PSG with a 1:8 P:Si atomic ratio (modeled as Si₃₂P₄O₇₄), reaction P-O + H2O → P-OH + H-O of one molecule with one P-O bond, transition-state structure at a typical bond of length 1.57 Å, where the P under attack has 4 O neighbors and the departing O has 1 P and 1 Si, at 132° to the bond; r2SCAN+rVV10 (remark: the glass is a bond-switching model; the highest of 2 saddles; the H passes by way of another atom; a higher saddle may lie on the way); partial charge of the attacked phosphorus from Bader analysis 3.72 e; Bader charge on the leaving O atom -1.59 e; Bader charge of the molecule-derived O -1.28 e; net Bader charge on the transferring H 0.63 e
three-coordinated Si defect (2 × Si, 1 × O neighbors) near the interface of Si(001) with a SiO₂/HfO₂ stack, SiO₂ next to the Si, 0.5 Å deep in Si, interface 4, bottom Si(001)/SiO₂ interface; HSE06 (remark: one site in one model; this method failed its lab check); E(0/-1) − E_V, with E_V of Si 1.09 eV; depth of the (0/-1) transition level below the Si conduction band edge 0.03 eV; (0/-1) charge transition level above the VBM of amorphous HfO₂ 4.31 eV; (0/-1) charge transition level below the CBM of amorphous HfO₂ 1.25 eV; (0/-1) charge transition level above the VBM of amorphous SiO₂ 4.87 eV; (0/-1) charge transition level below the CBM of amorphous SiO₂ 2.61 eV
cyclo[CCCH₂CH₂CCCH₂CH]_ad → CCH₂CH₂CCCH₂CHC_ad on the (111) surface of Ir; optB88-vdW//rev-vdW-DF2 (remark: not checked against measurements); energy of reaction with all species adsorbed separately -0.78 eV
gaseous TaMeCl2⁻, doublet, anion of: dichloro(methyl)tantalum; r2SCAN-D4//ωB97X-D3(BJ) (remark: a ground state's spin is unsure); E_elec(S = 3/2) − E_elec(S = 1/2) -0.04 eV
reactant complex of the gas-phase ligand exchange SiH3N(CH3)2 + AlH3 → SiH4 + AlH2(N(CH3)2), multiplicity: singlet; ωB97X-D3(BJ); d(Al–N) for the bond formed by the reaction 2.04 Å; Al-N MBO (bond formed on reaction) 0.49
amorphous InGaZnO4 (cooled at 270 K/ps), O atom (bonded to 2 In and 1 Zn; 2.28 Å from the defect) at an O vacancy holding one H (charge +1; as H on metal; the missing O was bonded to 1 In and 3 Zn; nearest metals Zn at 1.9 Å, Zn at 2.3 Å, In at 2.6 Å, Zn at 2.9 Å and Ga at 3.2 Å); HSE06 on r2SCAN geometries (remark: such values missed their lab check; a learned potential made the glass; includes a lasting rearrangement of the glass); nuclear quadrupole coupling constant C_Q of ¹⁷O 6.05 MHz
trigonal PdTe₂ (palladium ditelluride) (P3̄m1), r2SCAN lattice parameters and atomic positions; r2SCAN + SOC + Boltzmann transport with a constant mean free path (remark: not checked against measurements; without dispersion, so weakly bound layers or chains may lie too far apart); transverse orbital magnetoresistance ratio averaged over three axes for field times mean free path of 100 T nm 1.9 %; transverse orbital magnetoresistance ratio averaged over three axes for field times mean free path of 1000 T nm 55 %; relative resistivity change from orbital motion in a longitudinal magnetic field, averaged over three axes at Bℓ = 100 T nm 1.3 %; relative resistivity change from orbital motion in a longitudinal magnetic field, averaged over three axes at Bℓ = 1000 T nm 38 %
zincite (zinc monoxide), oxygen divacancy (VO–VO), charge +1, spin 1/2, about C1 symmetry, nucleus: O with 4 Zn at 1.95 to 1.99 Å, 1.95 Å from the atom with the most spin; PBEsol on HSE06 geometries (remark: this charge is never the stable one); a_iso(¹⁷O) -14.0 MHz; uniaxial hyperfine constant b of the oxygen-17 nucleus (A∥ = a + 2b) -3.60 MHz; e²qQ/h for ¹⁷O -0.82 MHz; Voronoi spin population of the atom 0.024 electrons
an O vacancy near the interface of amorphous HfO2 on amorphous InGaZnO4, 2.0 Å into the amorphous InGaZnO4 from interface 2, total charge 0, reaction: the O vacancy + H2 → 2 H on its cations; r²SCAN (remark: one path at one site in one model; not checked against measurements); E_IS relative to neutral site + H₂(g) 0.65 eV; transition-state energy, E_TS, with the bare neutral site and H₂ in the gas phase as the energy zero 1.43 eV; ΔE_FS vs. neutral site + H₂(g) 0.34 eV
surface formed by adsorbing HBr on bare InP(110) at an areal density of 2.0 nm⁻², 1.47 nm² slab cell; r2SCAN+rVV10 (remark: this method missed its lab check on level shifts); surface-modification-induced change in vacuum level relative to the electrostatic potential at the slab center 0.71 eV
the reactant complex of the gas-phase reaction Si(CH3)3(OCH3) + HOSiH2OSiH2OH → Si(CH3)3(OSiH2OSiH2OH) + CH3OH, singlet; second reactant: a molecular model of a pair of neighbouring silanols; surface modeled: silica; PBE0-D3(BJ)//ωB97X-D3(BJ) (remark: not checked against measurements); relative enthalpy ΔH at 298 K (isolated reactants taken as zero) -50.5 kJ/mol
a-In–Ga–Zn–O with cation ratio In:Ga:Zn = 2:1:1, O atom (of a hydroxyl; neighbours Zn at 1.99 Å (which has 4 O), In at 2.23 Å (6 O), In at 2.35 Å (7 O); H at 0.969 Å; 0.97 Å from the defect) at interstitial H (charge -1; as a hydroxyl; nearest metals Zn at 2.3 Å, In at 2.6 Å, In at 2.7 Å, In at 3.0 Å and In at 3.0 Å); LAK on r2SCAN geometries (remark: such values missed their lab check; a learned potential made the glass; it may ionize in a larger cell; metals trap two of the electrons, and in HSE06 such forms are almost never as stable as charge +1); nuclear quadrupole coupling constant C_Q of ¹⁷O -7.27 MHz; asymmetry parameter η of the electric field gradient tensor 0.38